formula  space group  system  theory  remark  result
Au interstitial in a-La2O3  -  lowest-energy site per supercell, averaged over supercells  r2SCAN  not checked against measurements; a learned potential made the glass  transition level (−1/+1) above E_v 1.97 eV
Co/graphene (single adatom) at 3% biaxial tension  -  -  transition-state theory on PBEsol with r²SCAN+rVV10's prefactor  the same calculation in r2SCAN+rVV10 missed its lab check on barriers  k_hop per path along the easiest direction (T = 25 °C) 4.3 s⁻¹; k_hop per path along the easiest direction (T = 100 °C) 1400 s⁻¹; k_hop per path along the easiest direction (T = 250 °C) 990000 s⁻¹; k_hop per path along the easiest direction (T = 400 °C) 3.8e+07 s⁻¹
clean (10-10) facet of AlN  -  ordered monolayer of the sulfonic acid C12H26O3S (R-SO3H → RSO3* + H*, R = dodecyl, H* on a surface anion)  r²SCAN+rVV10 on rev-vdW-DF2 geometries  this kind of calculation missed its lab check  surface coverage that minimizes the energy per molecule (out of 2.59, 3.24 and 4.32) 3.24 molecules/nm²
InAlP2  P-4m2  substitutional Cl on the P site (ClP), growth conditions chosen to minimise the dopant's formation energy, chemical potentials of -2.17 eV (Cl) and -0.76 eV (P) referenced to the elements  r²SCAN with HSE06 band edges  not checked against measurements  defect formation energy of the +2 charge state for E_F at the valence band edge -0.19 eV; defect formation energy of the 0 charge state for E_F at the valence band edge 2.33 eV; defect formation enthalpy with the Fermi energy at midgap 2.07 eV
boron-doped R3m InGaZnO4 with a dopant concentration of 1.4×10²¹ cm⁻³ (11.1% of the zinc sites)  -  crystalline, Ga and Zn in distinct layers, ordered neutral dopants, lattice constants fixed at pristine r2SCAN values, dopant site symmetry m, SOC neglected  TASK on r²SCAN geometries  the same calculation in HSE06 missed its lab check; another form is close in energy, and other methods may prefer it  optical effective mass for E ∥ c (pure host, rigid bands, equal electron count) 0.557 m_e; in-plane (⊥ c) electron optical mass for the rigid-band host at equal carrier concentration 0.444 m_e
second intermediate for Si-N bond breaking in Si3N4 wet etching by aqueous H3PO4 (cluster model Si(NH2)2(OH)-NHSiH3)  -  3 further explicit waters, etchant at 1 mol/L, associative path; at this point: adduct  ωB97M-V/SMD//B3LYP-D4  -  Si(central)–N(leaving) Wiberg index 0.79; leaving-nitrogen IAO charge -1.18 e
a single Mn adatom at a close-packed step of Ag(100)  -  -  transition-state theory on RPBE with r²SCAN+rVV10's prefactor  the same calculation in r2SCAN+rVV10 missed its lab check on barriers  step-edge diffusion hop rate per path along the lower side of the step at 25 °C 1.8e+07 s⁻¹; step-edge diffusion hop rate per path along the lower side of the step at 100 °C 2e+08 s⁻¹; step-edge diffusion hop rate per path along the lower side of the step at 250 °C 3.3e+09 s⁻¹; step-edge diffusion hop rate per path along the lower side of the step at 400 °C 1.6e+10 s⁻¹
interstitial H in amorphous In-Sn-Zn oxide (In:Sn:Zn = 1:1:1)  -  mean over sites  DD-PBE0 + transition-state theory with r²SCAN prefactors  a learned potential made the glass; not checked against measurements; leaves out hops that are too fast for the theory, which lowers the mean  log10 of the intersite proton jump rate in Hz at 100 °C, lowest-barrier hop between O sites, charge state +1 4.2; log10 of the intersite proton jump rate in Hz at 250 °C, lowest-barrier hop between O sites, charge state +1 6.7; log10 of the intersite proton jump rate in Hz at 400 °C, lowest-barrier hop between O sites, charge state +1 8.2